CsNaPtAs2 [C2/c], neutral As vacancy, 30-atom cell | HSE06 | calculated maximum bandgap in the neighbourhood of the Fermi energy: 0.363 eV | calculated gap between the highest occupied and lowest unoccupied levels: 0.267 eV | net spin magnetisation per cell: 0.999 μ_B | maximum atom-resolved spin moment: 0.179 μ_B
NbMo₃Se₇Te [P1], Al_Mo center (next to 5 Se and 1 Te), 1 out of 6 | HSE06+D3(BJ) | density of states within about 0.4 eV of the Fermi energy: 0.360 states/eV per atom
SnSi13 [I-4m2], neutral H interstitial, 28-atom cell, Sn-rich | SevenNet-l3i5 (machine-learned potential) | formation energy: 0.96 eV
Sr₂MnSi₂O₇ melilite, V_Mn⁰ center, simulation box of 48 atoms | HSE06 | mean radial displacement of the defect's first coordination shell (positive outward): 0.117 Å | displacement d_max of the most displaced host atom: 0.300 Å
Cd6S5Se [P2/m], P substituting for S (site 3 of 3), 1 in 10 | r2SCAN+D3(BJ) | substitution energy E_sub: 2.46 eV
BaCaSn [Pnma] | PBEsol | V/N: 36.6 A^3/atom
BaNiGa₂ [R-3m] | PBEsol+DMFT | calculated energy gap: 0.00 eV
Mg2FeCo3 [R-3m], Ga substituting for Co, 1 in 12 | LDA | density of states within about 0.4 eV of the Fermi energy: 1.147 states/eV per atom | spin polarisation in the vicinity of the Fermi level: -33.42 % | maximum atom-resolved spin moment: 2.060 μ_B